Calculated properties

Crystal, Symmetry, Case, Functional, Result, expt.
wurtzite CoO, "P6₃mc, #186", -, r2SCAN+U+rVV10, largest atom-resolved magnetic moment 2.45 μB; net magnetization 0.00 T; energy gain of the FM state over the most stable alternative spin configuration -59 meV per magnetic atom, "CoO (rock salt, Fm-3m): ordered moment 3.8 μB (for Co)"
K₄SrU₃O₁₂, "Im3̄m, #229", -, DFT-r2SCAN, magnetization M 0.0 μB/atom, -
Na₂Ge₃As₂O₁₂, "R3̄, #148", -, DFT-r2SCAN, V/N 10 Å3/atom, -
CsRbKP, "F4̄3m, #216", -, "diffusion Monte Carlo on cohesion (with LDA's fixed nodes, against r2SCAN)", DMC correction to the cohesive energy 0.04 eV per atom, -
Ba₂TiO₄, "Fmm2, #42", -, derived from the RPA on formation and cohesion (on PBEsol's orbitals), RPA-calculated energy of formation per atom of oxygen -5.63 eV, -
Na₂Fe(O₂)(PO₄), "P2₁/m, #11", -, r2SCAN+U, computed bandgap 1.9 eV, -
Ba3SrNb2O9, P-3m1, -, DFT-r2SCAN, formation energy per atom -3.2 eV per atom, -
LiTcPt₂, "P6̄m2, #187", -, DFT-r2SCAN, mass density 14.35 g/cm^3; cohesive energy 5.05 eV per atom; total density of states (TDOS) at EF 0.91 per eV per atom, -
YbAuIn, "P6̄2m, #189", -, DFT-PBE, mass density 11.28 g/cm^3; decomposition energy (negative if stable) -42 meV atom⁻¹; cohesive energy 3.04 eV per atom; total density of states (TDOS) at EF 0.98 per eV per atom, -
CsKHg₂F₆, "Fm3̄m, #225", -, DFT-r2SCAN, formation energy per atom -2.2 eV per atom, -
AsSeS, "Fdd2, #43", -, DFT-r2SCAN, V/N 28 Å3/atom, -
TaCoSi, "P6̄2m, #189", NM calculation, DFT-r2SCAN, formation energy per atom -0.6 eV per atom, -